Computed values

a shorted capacitor of wurtzite Al0.67Sc0.33N (0001) between Pt(111) electrodes, 8 cation planes thick, ordered alloy with zigzag chains of the rarer cation, fcc Pt strained to fit the film, abrupt single-domain model, polarized from bottom to top, with one added H atom in the layer of cation plane 4 from the bottom, one per 55 Å², neutral cell; PBEsol on r2SCAN+rVV10 geometries (remark: not checked against measurements); ΔE_f(added H), H2 reference at 0 K, uncorrected 0.44 eV